First-principles data

Within r2SCAN on r2SCAN+rVV10 geometries, an O atom (in CH3O3S; bonded to S; accepting 2 H bonds from O) of the adsorbed product of the step OH* + MeSO3H → O3SMe* + H2O on α-cristobalite SiO2(101) with 4.9 single silanols per nm² (coverage 0.61 per nm²) (remark: the product may have lower forms) is found to have an O Bader charge (ground state) of -1.36 e, a final-state Bader charge of O, including the core-hole charge of -0.76 e and a Bader electron gain ΔN of the adsorbate in response to core ionization (overestimates the transferred charge) of 0.11.
Within LAK on r2SCAN geometries, an O atom (bonded to 2 Ga and 1 Zn; 3.50 Å from the defect) at an O vacancy holding two H (charge 0; as two H on metals; the missing O was bonded to 2 Ga and 1 Zn; nearest metals Ga at 1.9 Å, Zn at 2.1 Å, Ga at 2.5 Å, Ga at 3.1 Å and Zn at 3.4 Å) in a-InGaZnO4 (remark: such values missed their lab check; a learned potential made the glass) is found to have a ¹⁷O C_Q of 3.80 MHz.